{"compound": "orthorhombic Sn3GeSi2", "space_group": "C222", "method": "HSE06", "calculated band-gap energy [eV]": 0.75}